Calculated properties

crystal & symmetry & theory & remark & computed largest eigenvalue gap in the neighborhood of the Fermi level [eV] & computed electronic gap between occupied and empty levels [eV] \\
\hline
CaCuF5 & C2/c & SOGGA11 & not the ground state; doubtful: the moment doesn't fit the electron count, so bands are partly filled on this k-mesh & 6.519 & 0.000 \\